First-principles data

Task: estimate the rev-vdW-DF2 result for the band of the Si-H stretch of SiH2 bonded to C and Si (2 modes per cell) at the reacting site after the step SiH3CH3(g) → SiH2CH3* + H* (at two bonded surface atoms (bare Si and bare Si)) on otherwise H-terminated Si(110) (1.3 nm² cell) (remark: the product may have lower forms).
Answer: harmonic wavenumber (intensity-weighted mean) 2138 cm-1